Formula; Symmetry; Case; Functional; Result
BrF2Rb; R-3m; in the unit cell of CsBrF2; DFT (PBEsol); "C33 12.59 GPa; C44 0.92 GPa; Poisson's ratio from the Hill-averaged bulk and shear moduli 0.332"
CuLaSb; P6_3/mmc; -; DFT (PBEsol); "C33 100.1 GPa; C44 59.56 GPa; Poisson's ratio from the Hill-averaged bulk and shear moduli 0.243; longitudinal sound velocity v_l (polycrystalline) 4.322 km/s; S-wave velocity of the polycrystalline material 2.518 km/s; elastic Debye temperature θ_D 289.2 K"
Ca2F2O; P-3m1; -; DFT (PBEsol); "C33 109.6 GPa; C44 60.52 GPa; Poisson's ratio from the Hill-averaged bulk and shear moduli 0.299; longitudinal sound velocity v_l (polycrystalline) 6.694 km/s; S-wave velocity of the polycrystalline material 3.587 km/s; elastic Debye temperature θ_D 501.0 K"
InB2P3; P63/m; -; rVV10; "C33 27.17 GPa; C44 1.88 GPa; Poisson's ratio from the Hill-averaged bulk and shear moduli 0.299"
Ti3Ga2; P4/mbm; -; HSE03; "C33 150.6 GPa; C44 124.9 GPa; Poisson's ratio from the Hill-averaged bulk and shear moduli 0.256; longitudinal sound velocity v_l (polycrystalline) 6.364 km/s; S-wave velocity of the polycrystalline material 3.647 km/s; elastic Debye temperature θ_D 476.5 K"
InLa2NSc; P4/mmm; -; BEEF-vdW; "C33 120.5 GPa; C44 52.43 GPa; Poisson's ratio from the Hill-averaged bulk and shear moduli 0.265; longitudinal sound velocity v_l (polycrystalline) 4.492 km/s; S-wave velocity of the polycrystalline material 2.538 km/s; elastic Debye temperature θ_D 289.2 K"
Ag6Cu; R-3; -; DFT (PBEsol); "C33 193.3 GPa; C44 27.51 GPa; Poisson's ratio from the Hill-averaged bulk and shear moduli 0.385; longitudinal sound velocity v_l (polycrystalline) 3.943 km/s; S-wave velocity of the polycrystalline material 1.703 km/s; elastic Debye temperature θ_D 227.5 K"
Hf2Sn; I4/mmm; -; DFT (PBEsol); "C33 189.4 GPa; C44 93.24 GPa; Poisson's ratio from the Hill-averaged bulk and shear moduli 0.323"